RPBE//rev-vdW-DF2 gives the reaction HCOOH* → CHOH* + O* on Mo(110) precovered with 2.3 acac per nm² (1.75 nm² cell, acac: acetylacetonate) (remark: the layer has a lower arrangement that the search missed; the top lies below the separated reactants or products) a reverse activation barrier from the separately adsorbed products of 1.45 eV.